Computed values

With DFT (PBEsol), we obtain for (Y, V) co-doped monoclinic ZrO2 (P21/c) with 9.38% Y and 9.38% V on the cation sites (σ = 0, single SQS configuration, Zr26Y3V3O64) an ε_r^S (static, mean) of 23.8, a smallest principal static relative permittivity, strain-clamped of 18.9, a middle eigenvalue of the static dielectric tensor at fixed strain of 25.0 and a largest eigenvalue of the static dielectric tensor at fixed strain of 27.5.
With r2SCAN+rVV10//rev-vdW-DF2, we obtain for the elementary step N(CH3)2* → CH3NCH2* + H* at the Al/Rh-terminated (110) surface of RhAl (remark: the same calculation in rev-vdW-DF2 missed its lab check) an activation energy (E_a) relative to the adsorbed reactant state of 0.58 eV.